According to HSE06, MgSiAs2 (Pna21) (carriers: holes) has a hole mass in HSE06, in the lightest direction of 0.23 mₑ, a hole mass in HSE06, in the heaviest direction of 1.10 mₑ, an assured density-of-states mass of the holes in HSE06 of 0.53 mₑ, a complexity factor of the holes in HSE06 of 1.2, an assured complexity factor of the holes in HSE06 of 1.2 and a least vertical distance from the holes' band to the next, near its edge, in HSE06 of 0.11 eV.